Simulation summary

[rev-vdW-DF2] bare CoSi2(111), ending in a Si-Co-Si trilayer, ordered monolayer of the thiol C10H5F17S (R-SH → RS* + ½ H2, R = 1H,1H,2H,2H-perfluorodecyl), 2.34 molecules per square nanometre, with 2 in the computational cell: number of gauche bonds in the tails = 0 per cell, mean number of bonds to the surface = 2 per molecule, mean bond length from the molecule's S to the surface's Si = 2.21 Å, mean bond length from the molecule's S to the surface's Co = 2.31 Å
[DLPNO-CCSD(T)/CBS//B3LYP-D4 plus ωB97M-V/SMD solvation] Si–H bond scission by HF(aq) in the Si(SiH₃)₃–H cluster model of Si, 1 extra explicit H2O, 1 M etchant, direct path, no adduct (remark: this method missed its lab check): Gibbs energy barrier at 25 °C (largest rise from the reactants or any minimum reached first) = 168.6 kJ/mol, log10 of the Eyring rate per bond in s⁻¹ (25 °C, 1 mol/L of etchant) = -16.8
[TASK on r2SCAN+rVV10 geometries] polar Pca2_1 HfO₂(001) slab between the (110) faces of two molybdenum electrodes shorted together, 8 cation planes thick, bcc Mo strained to fit the film, abrupt single-domain model, polarization counted from cubic fluorite, with 1 O added for each outermost cation at its top interface, polarized away from the top interface (remark: the same calculation in HSE06 missed its lab check): electron barrier (interface that the polarization points away from) = 2.91 eV, electron barrier (interface that the polarization points toward) = 2.81 eV, hole barrier (interface that the polarization points away from) = 2.92 eV, hole barrier (interface that the polarization points toward) = 3.03 eV
[HSE06 hybrid DFT] rutile titania in P4₂/mnm, No. 136, mercury at the titanium position, spin state with total moment 1 μB for defect charge -1 and 0 μB for defect charge -2 (remark: one charge is never the lowest (negative U); depends on the cell's size): transition level above valence band (-1/-2) = 0.74 eV, transition level below conduction band (-1/-2) = 2.68 eV
[PBE0-D3(BJ)//ωB97X-D3(BJ)] the gas-phase dissociative ionization e⁻ + Si(NMe2)3 → Si(NMe2)2 + NMe2⁺ (rearranged) + 2 e⁻ (remark: not checked against measurements): thermochemical threshold energy at 0 K = 7.93 eV
[r2SCAN meta-GGA] IGZO (InGaZnO₄) in P2/m, No. 10, hydrogen-nitrogen pair (Hᵢ–N_O), cation-ordered structure, O site coordinated by 2 Ga + 2 Zn, average distance 2.03 Å, total magnetic moment 1 μB for q = +3 and 0 μB for q = +2, metastable configuration for q = +2 (remark: one charge is never the lowest (negative U); the pair isn't bound at some charges; one charge would lose its carrier to a band; from an extrapolated curve; such values missed their lab check): relaxation energy (charge +3, from the geometry of charge +2) = 1.10 eV, Huang Rhys factor (charge +3, from the geometry of charge +2) = 35
[r2SCAN meta-GGA] zirconium mononitride (ZrN) in Fm3̄m, No. 225, vacancy-mediated migration of beryllium, substitutional on the N site, paired with V_N (remark: this method missed its lab check): activation energy of diffusion at a fixed vacancy concentration = 3.38 eV
[r2SCAN meta-GGA] rock-salt magnesia, magnesium-site vacancy, spin state with total moment 2 μB for defect charge 0 and 1 μB for defect charge -1 (remark: less sure for a partly filled level): mass-weighted displacement ΔQ between the charge states (0/-1) = 0.45 amu^½ Å, largest displacement of an atom between the charge states (0/-1) = 0.02 Å
[HSE06-D3(BJ)//r2SCAN+rVV10] otherwise clean InP(111)A-2x2, reaction AsH2C(CH3)3(g) + Cl* → AsHC(CH3)3* + HCl(g) (exchange with a surface group; the molecule's H atom bonds to the surface group's Cl atom, and the rest of the molecule stays on the surface) at a surface In atom, next to an H-covered P atom, in-plane cell area 1.80 nm² (remark: not checked against measurements): adsorption energy before reaction (negative if bound) = -1.11 eV, reaction energy (from the separated reactants to the separated products) = 0.52 eV, reaction energy (from the separated reactants to the adsorbed products, before desorption) = 0.23 eV, desorption energy of the gaseous product = 0.29 eV
[ωB97M-V//r2SCAN+rVV10] amorphous ZrF4, reaction ZrBr* + F* + HBr(g) → ZrBr2* + HF(g) at a top Zr atom (originally bonded to 6 F), 1.39 nm² cell (remark: not checked against measurements; one site of one small amorphous model): reaction energy of the ligand's uptake = 0.68 eV
[r2SCAN+rVV10] Pt(111)/wz-Al₀.₆₇Sc₀.₃₃N(0001)/Pt(111) heterostructure under short-circuit conditions, 8 cation planes thick, ordered alloy with zigzag chains of the rarer cation, fcc Pt strained to fit the film, abrupt single-domain model, with Ga in place of all the outermost cations at its top interface, at the bottom electrode (remark: this method missed its lab check; includes any change in the interface's bonding): change in the electron barrier on polarization switching (pointing away from the electrode minus toward it) = -0.43 eV, effective screening length = -0.017 Å
[RPBE + a Boltzmann size-effect model] CaAg₂ in Imma, No. 74, single-crystalline, specularity parameter p = 0, average over crystal orientations (remark: not checked against measurements; its bulk resistivity comes from a calculation that missed its lab check): square-wire resistivity at 295 K (5 nm wide) = 41.5 μΩ cm, square-wire resistivity at 295 K (10 nm wide) = 25.0 μΩ cm, square-wire resistivity at 295 K (20 nm wide) = 16.6 μΩ cm, square-wire resistivity at 295 K (50 nm wide) = 11.5 μΩ cm
[r2SCAN ΔSCF on r2SCAN+rVV10 geometries] bare, unpassivated (1̄11) surface of the monoclinic polymorph of HfO₂, C atom (bonded to 3 H and N; C-N 1.45 Å; one of 7 alike) of intact adsorbed Hf(NMe2)4, coverage = 0.76/nm2 (remark: not checked against measurements): core-level C 1s binding-energy shift (relative to C bonded to 3 H and N in gaseous Hf(NMe2)4, a mean over 8 such atoms) = -0.45 eV, initial-state part of the C 1s shift (relative to C bonded to 3 H and N in gaseous Hf(NMe2)4, a mean over 8 such atoms) = 0.47 eV, final-state (screening) part of the C 1s shift (relative to C bonded to 3 H and N in gaseous Hf(NMe2)4, a mean over 8 such atoms) = -0.92 eV
[r2SCAN meta-GGA] Ge at the bcc Mo Σ13 (510)[001] symmetric tilt boundary, Γ = 1/0.76 atoms/nm² (remark: only its sign was checked against measurements): Rice-Wang change in the work of separation per solute atom (negative if embrittling) (solute left where the cleavage finds it) = -1.24 eV, change in the work of separation per area (solute left where the cleavage finds it) = -0.26 J/m²
[harmonic transition-state theory on RPBE//rev-vdW-DF2] the reaction SiH3N(CH3)2* → SiH2N(CH3)2* + H* on Si-terminated TaSi2(10-12) precovered with 7.9 Cl per nm², 1.53 nm² cell (remark: the surface itself rearranges; the layer rearranges into a higher form than its reference, and a lower one may exist; an adsorbed state may be short-lived; it may split as it lands; the layer has a lower arrangement that the search missed; may include a further rebuilding of the surface; may be too fast, as any rise to the separated fragments isn't counted; the reactant is unbound in this method, so this means little): log10 of the forward rate constant in s⁻¹ (200 °C) = 11.5, log10 of the forward rate constant in s⁻¹ (300 °C) = 11.9, log10 of the forward rate constant in s⁻¹ (400 °C) = 12.1
[PBEsol ΔSCF on r2SCAN+rVV10 geometries] bare Si₀.₅Ge₀.₅(100) slab with surface dimers buckled in a p(2 × 2) pattern, O atom (bonded to 2 O) of intact adsorbed O3, coverage = 0.82/nm2 (remark: not checked against measurements; one random arrangement of the alloy; at best metastable, as a reacted form is lower; less sure, as electrons probably drifted into a level that the hole pulls down): core-level O 1s binding-energy shift (relative to O bonded to 2 O in gaseous O3) = -9.38 eV
[PBEsol on HSE06 geometries] diamond (carbon), carbon-aluminum pair (Cᵢ–Al_C), charge 0, spin 1/2, about C1 symmetry, nucleus: C with 4 C at 1.52 to 1.56 Å, 2.26 Å from the atom with the most spin: isotropic ¹³C hyperfine coupling a = 37.3 MHz, axial ¹³C hyperfine coupling b (A∥ = a + 2b) = 3.82 MHz, net spin on the atom (in its Voronoi cell) = 0.034 electrons
[DD-PBE0 on HSE06 geometries] α-aluminium oxide, platinum interstitial defect, charge +1, spin 1/2, about C1 symmetry, nucleus: Al with 4 O at 1.75 to 1.95 Å and 1 Pt at 2.19 Å, 2.19 Å from the atom with the most spin (remark: the isotropic part lacks core polarization): isotropic ²⁷Al hyperfine coupling a = -39.0 MHz, axial ²⁷Al hyperfine coupling b (A∥ = a + 2b) = -0.89 MHz
[HISS] 4H-silicon carbide, titanium-beryllium pair (Ti_Si–Be_Si), at the h site of Si and the k site of Si, spin moment 2 μB in charge state 0 and 1 μB in charge state -1 (remark: the spin is unsure): mass-weighted displacement ΔQ between the charge states (0/-1) = 1.11 amu^½ Å, largest displacement of an atom between the charge states (0/-1) = 0.24 Å
[r2SCAN-D4//ωB97X-D3(BJ)] pre-reaction complex of the gas-phase ligand exchange Sn(CH₃)₄ + AlCl₃ → Sn(CH₃)₃Cl + Al(CH₃)Cl₂, total electron spin 0 (remark: not checked against measurements): enthalpy at 298 K relative to the separated reactants = -48.3 kJ/mol
[PBEsol on r2SCAN geometries] copper dialuminide (CuAl₂) in I4/mcm, No. 140, antimony at the aluminum position, Δμi ≤ 0 and vacancy E_f ≥ 0 as the only bounds on the rich limits, no limits from other compounds (remark: not checked against measurements): solution energy (Cu-rich, Sb from bulk Sb) = 0.40 eV, solution energy (Al-rich, Sb from bulk Sb) = 0.67 eV
[r2SCAN on HSE06 geometries] wurtzite gallium(III) nitride in P6₃mc, No. 186, technetium at the gallium position, charge +1, spin 1/2, about Cs symmetry, nucleus: Ga with 4 N at 1.93 to 1.97 Å, 3.26 Å from the atom with the most spin, mean of 2 alike (remark: the isotropic part lacks core polarization; in a test radical the isotropic part was over 25% off the all-electron value): isotropic ⁶⁹Ga hyperfine coupling a = 5.06 MHz, axial ⁶⁹Ga hyperfine coupling b (A∥ = a + 2b) = 1.36 MHz
[r2SCAN meta-GGA] zb-GaN:Sr,Sn with Sr on 12.5% and Sn on 12.5% of cation sites, stress-free, Ga₃₆Sr₆Sn₆N₄₈ SQS supercell, one configuration (remark: not checked against measurements): lattice constant a = 4.682 Å
[r2SCAN meta-GGA] amorphous In-Zn oxide (In:Zn = 5:1), Zn atom (bonded to 4 O; 2.29 Å from the defect) at an O vacancy (charge +2; the missing O was bonded to 1 In and 2 Zn; nearest metals In at 2.2 Å, Zn at 2.3 Å, Zn at 2.5 Å, In at 3.2 Å and In at 3.7 Å) (remark: not checked against measurements; a learned potential made the glass; without the cell's charged background, about 0.2 eV higher per unit of positive charge; with the core hole its sign may differ): initial-state Zn 1s binding-energy shift (relative to its element's mean in the defect-free film) = 0.49 eV, initial-state Zn 1s binding-energy shift (relative to the same atom without the defect) = 0.46 eV
[GGA-PBEsol] β-Si₃N₄(0001) with 6.0 NH₂/nm² and 6.0 NH/nm², band of the C-C stretch of CH3 bonded to C (the 3rd highest in wavenumber of 3 such; 2 modes per cell) at the reacting site after the step N-H* + Mo(NtBu)2(NMe2)2 → N-Mo(NtBu)2(NMe2)* + HNMe2, cell covering 1.5 square nanometres (remark: not checked against measurements; the product may have lower forms): infrared intensity (per cell, field normal to the surface) = 1.4 km/mol
[HSE06 hybrid DFT] h-boron nitride in P6₃/mmc, No. 194, carbon-beryllium pair (C_N–Be_B), at the measured lattice, charge 0, spin 1, about C2v symmetry, nucleus: B with 2 N at 1.42 to 1.44 Å and 1 C at 1.50 Å, 1.5 Å from the atom with the most spin, mean of 2 alike (remark: the ground state is unsure; in a test radical the isotropic part was over 25% off the all-electron value): isotropic ¹¹B hyperfine coupling a = -9.68 MHz, axial ¹¹B hyperfine coupling b (A∥ = a + 2b) = 3.49 MHz
[r2SCAN with half a core hole] amorphous gallium-zinc oxide (2:1 Ga:Zn), mean spectrum of 8 random O atoms, quenched structure 7, no defects, broadening of 1 eV, energy axis shifted so the ZnO peak matches experiment (remark: not checked against measurements; a learned potential made the glass): peak cross-section of the O K-edge absorption (the only peak) = 1.14 Mb
[PBE0-D3(BJ) on r2SCAN+rVV10 geometries] GeS₂ in non-crystalline form, reaction S-S + NH3 → S-NH2 + H-S of one molecule with one S-S bond, representative 2.02 Å S–S bond, attacked S with 1 S + 1 Ge neighbours, leaving S with 1 S + 1 Ge at 105° to the bond (remark: barely checked against measurements; a learned potential made the glass; probably about 0.2 eV too low, to judge by coupled cluster on molecules; the highest of 2 saddles): transition-state energy (relative to the free gas and the empty glass) = 2.46 eV, activation barrier (from the molecule's lowest state beside the bond) = 2.81 eV
[r2SCAN+rVV10] Ca/Nb co-substituted wurtzite GaN with cation-site fractions of 25% Ca and 12.5% Nb, zero external stress, random alloy modelled by one Ga₃₀Ca₁₂Nb₆N₄₈ SQS, no domain walls (remark: this method missed its lab check): piezoelectric constant d31 = -4.2 pm/V, piezoelectric constant d15 = -9.7 pm/V
[HSE06-D3(BJ)//r2SCAN+rVV10 with a ωB97M-V cluster correction] amorphous SiO2 with 4.1 F per nm², etch step (*O)SiF3 + F(g) → *O• + SiF4(g) (F• breaking the last Si-O back bond, from the Si side; once the site has reacted with 1 HF), at a site where one Si atom starts bonded to F at 1.56, F at 1.56, F at 1.57, O at 1.60 Å, 1.45 nm² cell (remark: not checked against measurements; one patch of a glass that a learned potential made; one site of one small amorphous model; the surface is metastable, as it has a lower form): adsorption energy before reaction (negative if bound) = -0.01 eV, reaction energy (from the separated reactants to the separated products) = -0.53 eV, reaction energy (from the separated reactants to the adsorbed products, before desorption) = -0.82 eV, desorption energy of the gaseous product = 0.29 eV
[r2SCAN+rVV10 with PBEsol's Born charges and ε∞] RP-phase Sr₅Ti₄O₁₃ co-doped with 1 Al and 1 Nb at the Ti site per 2 f.u., minimum-energy arrangement found, unstressed, SG C2, Ruddlesden-Popper parent axes a ≤ b, single domain, T = 0 K, fixed strain (remark: this method missed its lab check): mean static permittivity = 102, static permittivity along a = 136, static permittivity along b = 137, static permittivity along c = 32.4
[ωB97X-D3(BJ)] transition state for the gas-phase ligand-exchange reaction TaHI₄ + SiH₄ → TaH₂I₃ + SiH₃I, on the singlet potential energy surface: magnitude of the imaginary frequency = 245 cm-1, Ta-Si distance (additional bond between the two reactants) = 3.26 Å, Ta-Si Mayer bond order (additional bond between the two reactants) = 0.21, total Hirshfeld charge on the first reactant's atoms = 0.05 e